Computed values

CuAu-type In₀.₅Ga₀.₅As, Mg dopant on an In site, 1 in 8 by GGA-PBEsol -> ΔE_sub 0.02 eV
PdPtFe₂(110) surface (Pmmm), 8.7 Å film by GGA-PBEsol -> work function 5.02 eV
Sn₄LiNaAs₄ (P1̄), Ga dopant on a Sn site (site 1 of 2), 1 in 12 by GGA-PBE -> ΔE_sub 0.09 eV
LaAsI₆ (R3) by DFT-LDA -> bulk elastic modulus 13 GPa
ZnHgSeTe (P3m1), Sb dopant on a Te site, 1 in 9 by GGA-PBEsol -> calculated gap between the highest occupied and lowest unoccupied levels 0.000 eV
zinc-blende GaN(110) surface (F4̄3m), 11.3 Å film by HSE06@PBE -> electron affinity (EA) 4.02 eV [observed: GaN (wurtzite, P63mc): electron affinity 4.1 eV (298 K)]
ordered FeSe₀.₅Te₀.₅(100) surface (Pmmn), 3.9 Å film by GGA-PBEsol -> density of states within about 0.2 eV of the Fermi energy 1.057 states/eV per atom, spin polarization around the Fermi energy -32.20 %, largest on-site spin moment 1.168 Bohr magnetons
Al₆Cu₅Rh (Pmmm), neutral Al antisite on the Cu site (next to 8 Al, 5 Cu and 1 Rh), 24-atom cell, from the pure elements by GGA-PBEsol -> formation energy 1.25 eV